{"formula": "Sb2S3", "case": "sheet", "xc": "PBEsol", "directionally averaged hole effective mass (harmonic mean) [m₀]": 2.026}
{"formula": "gallium telluride (GaTe)", "case": "nanosheet, uniaxially strained by +1.5% along a shortest lattice vector", "xc": "PBEsol", "conduction band minimum below the vacuum level [eV]": 3.93}
{"formula": "BaSrHfSnO6", "sg": "P4/nmm", "xc": "PBEsol", "V/N [Å³/atom]": 13.9}
{"formula": "TaP", "sg": "P-6m2", "xc": "PBEsol", "V/N [Å³/atom]": 15.5}